First-principles data

compound  space group  case  functional  remark  ΔE relative to the Cm ordered structure (39% unlike pairs) [meV/atom]
Cd3 Se1 Te2  Cm  Cm order with 44% unlike pairs  PW91  doubtful: it includes the strain energy of another functional's geometry  2.992
Ga2AlP3  Cm  Cm order with 44% unlike pairs  LDA  -  0.469
GaAl2As3  Cm  Cm order with 44% unlike pairs  GFN1-xTB (tight binding)  -  -2.122
Ga1 In1 Sb2  Cm  -  r²SCANh  doubtful: it includes the strain energy of another functional's geometry  8.833